{"compound": "Ru4Fe4Ir", "space_group": "I4/mmm", "method": "optPBE-vdW", "electronic DOS in a window of about ±0.4 eV centered on the Fermi energy [states/eV per atom]": 1.216, "spin polarization near the Fermi level [%]": -16.67, "largest on-site spin moment [μB]": 1.418}
{"compound": "(001)-oriented orthorhombic yttrium indium oxide surface", "system": "8.2 Å thin film", "method": "HSE", "mean NN distance [Å]": 2.133, "slab thickness between the outermost nuclei [Å]": 7.155, "smallest interatomic separation [Å]": 2.067}
{"compound": "(001)-oriented AuRa2O3 surface", "space_group": "Immm", "system": "6.7 Å thin film", "method": "r²SCAN", "surface energy γ [J m-2]": 0.5}
{"compound": "WMoRu5Ir", "space_group": "Amm2", "method": "HSE", "electronic DOS in a window of about ±0.4 eV centered on the Fermi energy [states/eV per atom]": 0.625}
{"compound": "Ag2Pt3", "space_group": "R-3m", "method": "r2SCAN+D3(BJ)+SOC", "electronic DOS in a window of about ±0.4 eV centered on the Fermi energy [states/eV per atom]": 0.723}
{"compound": "Fe10Si", "system": "(100)-cut slab, around 10 Å in thickness", "method": "BLYP", "electronic DOS in a window of about ±0.2 eV centered on the Fermi energy [states/eV per atom]": 0.995, "spin polarization near the Fermi level [%]": -14.05, "largest on-site spin moment [μB]": 2.771}
{"compound": "(100)-oriented SnInAu4Sb2 surface", "space_group": "I4/mmm", "system": "5.6 Å thin film", "method": "GGA-PBEsol", "computed VBM–CBM gap [eV]": 0.0}
{"compound": "In3Rh", "space_group": "Pnma", "method": "GGA-PBEsol", "computed VBM–CBM gap [eV]": 0.0}
{"compound": "(11-20)-oriented AuAgNa2Te2 surface", "space_group": "P-6m2", "system": "4.7 Å thin film", "method": "GGA-PBEsol", "ionisation energy [eV]": 4.3}
{"compound": "Si4GeSn3", "space_group": "Amm2", "system": "neutral Si vacancy (VSi) (site 1 of 3), 32-atom cell, chemical potentials of the pure elements", "method": "PET-OMat-S (machine-learned potential)", "formation enthalpy [eV]": 1.3}
{"compound": "germanium monosulfide", "space_group": "R3m", "system": "P atom occupying a S lattice site (PS), substituted fraction x = 1/16", "method": "AM05", "remark": "doubtful: it includes the strain energy of another functional's geometry", "energy of substitution [eV]": 0.7}
{"compound": "orthorhombic BaSi2", "space_group": "Pnma", "system": "Cu substituting for Si (site 2 of 3), 1 in 16", "method": "r²SCAN", "remark": "doubtful", "total magnetization of the cell [μB]": 0.424, "largest on-site spin moment [μB]": 0.032}